Computed values

HSE06 gives P on the Si site of a Si dangling bond with back bonds to two C and one N, near the interface of nitrided SiO$_{2}$ on (11$\bar{2}$0) 4H-SiC (interface 2, 0.7 Å inside the 4H-SiC) (remark: one site in one model) a net spin magnetic moment in charge state -1 of 1 μB, a shortest bond length of the P atom, to N, charge state -1 of 1.763 Å, an IAO partial charge on P (charge state -1) of 0.43 e and a peak single-atom spin from Hirshfeld population analysis, on P, in the -1 charge state of 0.39 μB.